Crystal & Case & Method & Remark & Result \\
\hline
W(110) with 0.9 Br per nm² on its terrace & etch step *W + *Br → WBr(g) (the W is an adatom, and takes Br from the terrace), 1.13 nm² cell & RPBE//r2SCAN+rVV10 & not checked against measurements & energy change of the surface reaction up to the adsorbed products, without desorption 0.20 eV; E$_{rxn}$ to the adsorbed product (lowest-energy configuration found) -0.16 eV \\
a-HfO$_2$ with a surface OH coverage of 6.7 per nm² & reaction O-[C5H13O2Si]* + HfCp(NMe2)3 → O-Hf(C5H5)(NMe2)2* + [C5H13O2Si]NMe2* (HfCp(NMe2)3 = (cyclopentadienyl)tris(dimethylamido)hafnium) at a full inhibitor layer of trimethoxy(propyl)silane (bound by Si(nPr)(OMe)3 + H* → SiC5H13O2* + CH4O; 2.5 per nm²), less one molecule per cell,, 1.19 nm² cell & rev-vdW-DF2//r2SCAN+rVV10 & not checked against measurements; one patch of a glass that a learned potential made; other bonds change too & reaction energy to the adsorbed products, relative to the separated reactants 0.13 eV \\
clean Cu(111) & reaction Ru(tmm)(CO)3 → Ru(tmm)(CO)2* + CO* (Ru(tmm)(CO)3 = tricarbonyl(trimethylenemethane)ruthenium) at a full inhibitor layer of 1-octanethiol (bound by OctSH → C8H17S* + ½ H2; 6.1 per nm²), less one molecule per cell,, 1.48 nm² cell & r2SCAN+rVV10 & not checked against measurements; the inhibitors move aside, over an unknown barrier & reaction energy to the adsorbed products, relative to the separated reactants 2.13 eV \\
methylated amorphous SiO2 (a model of SiOCH), with 2.8 Si-CH3 and 1.4 OH per nm² & reaction O-H* + Ru(EtCp)(NC4H4) → O-Ru(EtCp)* + pyrrole (Ru(EtCp)(NC4H4) = (ethylcyclopentadienyl)(pyrrolyl)ruthenium) at a full inhibitor layer of acetic acid (bound by AcOH + OH* → C2H3O2* + H2O; 0.7 per nm²), 1.45 nm² cell & rev-vdW-DF2//r2SCAN+rVV10 & not checked against measurements; one patch of a glass that a learned potential made; the slab may have a lower form & reaction energy to the adsorbed products, relative to the separated reactants 0.49 eV; reaction energy between isolated reactants and isolated products 1.44 eV \\
clean Ru(0001) & reaction Me* → CH2* + H* (ligand's decomposition on a metal; following CH4 → Me* + H), 1.01 nm² cell & RPBE//r2SCAN+rVV10 & not checked against measurements & ΔE$_{rxn}$ -0.09 eV \\
reaction CH$_3$C(O)$_2$CHC(CH$_3$)O* + O* → CH$_3$C(O)$_2$CHC(CH$_2$)O* + OH* on the Mo(111) surface & - & RPBE//rev-vdW-DF2 & not checked against measurements & surface reaction energy ΔE, each adsorbate in its own cell 0.07 eV \\
the reaction Al(CH3)I* → AlI* + CH3* on Al-terminated Al3Ti(110) & - & r2SCAN+rVV10//rev-vdW-DF2 & this method puts whole depositions too far uphill & surface reaction energy ΔE, each adsorbate in its own cell 0.56 eV \\
CH$_3$CH$_2$O* → CH$_3$CHO* + H* on Rh(111) & - & rev-vdW-DF2 & not checked against measurements & surface reaction energy ΔE, each adsorbate in its own cell -0.16 eV \\
the reaction CH3CH2CH2C* → CH3CH2CHC* + H* on Si-terminated tetragonal WSi2(112) & - & RPBE//rev-vdW-DF2 & not checked against measurements & surface reaction energy ΔE, each adsorbate in its own cell 0.25 eV \\
dissociation step *Ir(CH$_2$CHCH$_2$)(CO) → *Ir(CO) + *CH$_2$CHCH$_2$ on the (211) facet of Ir & - & rev-vdW-DF2 & this method puts whole depositions too far uphill & surface reaction energy ΔE, each adsorbate in its own cell -0.40 eV \\
the reaction SiHF3* → SiF3* + H* on Si-terminated TaSi2(10-12) & - & RPBE//rev-vdW-DF2 & not checked against measurements & surface reaction energy ΔE, each adsorbate in its own cell -0.37 eV \\
the reaction SiH2Cl* → SiHCl* + H* on Si-terminated hexagonal MoSi2(10-11) & - & rev-vdW-DF2 & not checked against measurements; a pose with a barely broken bond is lower & surface reaction energy ΔE, each adsorbate in its own cell -0.55 eV \\